Hf$_3$Se (Cmcm); HSE06 (remark: without LO-TO splitting); highest zone-center phonon 208 cm-1